Computed values

- rhombohedral LaAlO$_3$ [R$\bar{3}$c], substitutional Sn on the Al site (SnAl), charge state +1: r2SCAN (remark: such values missed their lab check, which had only other elements) initial-state La 3d core-level binding-energy shift relative to the perfect crystal, averaged over 8 atoms 3.4 Å from the defect center 0.16 eV, initial-state Al 2p core-level binding energy shift relative to the pristine crystal for an atom 3.8 Å from the defect center 0.09 eV, initial-state Al 2p core-level binding energy shift relative to the pristine crystal for an atom 5.4 Å from the defect center 0.09 eV
- hexagonal La$_2$O$_3$ [P$\bar{3}$m1], O-H pair (O$_\text{i}$–H$_\text{i}$), charge state +1, at the O site with 6 La neighbors at 2.73 Å: r2SCAN (remark: such values missed their lab check, which had only other elements) initial-state La 3d core-level binding energy shift relative to the pristine crystal for an atom 2.0 Å from the defect center -0.05 eV, initial-state La 3d core-level binding energy shift relative to the pristine crystal for an atom 2.3 Å from the defect center 0.15 eV, initial-state La 3d core-level binding energy shift relative to the pristine crystal for an atom 3.0 Å from the defect center 0.15 eV, initial-state La 3d core-level binding energy shift relative to the pristine crystal for an atom 3.2 Å from the defect center 0.02 eV, initial-state La 3d core-level binding energy shift relative to the pristine crystal for an atom 4.1 Å from the defect center 0.23 eV, initial-state La 3d core-level binding energy shift relative to the pristine crystal for an atom 4.3 Å from the defect center 0.16 eV